| formula | case | method | remark | k_B T² d ln k_des/dT for molecular desorption at 250 °C [eV] | log10(k_des/s⁻¹) for molecular desorption at 150 °C | log10(k_des/s⁻¹) for molecular desorption at 250 °C | log10(k_des/s⁻¹) for molecular desorption at 350 °C |
|---|---|---|---|---|---|---|---|
| amorphous SiO2 with 4.1 OH per nm² | Mo(CO)6 adsorbed on a full inhibitor layer of trimethoxy(propyl)silane (bound by Si(nPr)(OMe)3 + H* → SiC5H13O2* + CH4O; 2.8 per nm²), less one molecule per cell,, 1.45 nm² cell | transition-state theory on optB88-vdW//r2SCAN+rVV10 | not checked against measurements; one patch of a glass that a learned potential made; the slab has a lower form; with estimated vibrations | 0.81 | 6.7 | 8.6 | 9.8 |